Calculated properties

DFT-PBEsol gives antisite disorder in PtAl$_{2}$ [Fm$\bar{3}$m] (long-range order parameter 0.74, where 1 is ordered and 0 random) a shortest distance from Pt to the nearest Pt of 2.59 Å, a shortest distance from Pt to the nearest Al of 2.36 Å and a shortest distance from Al to the nearest Al of 2.58 Å.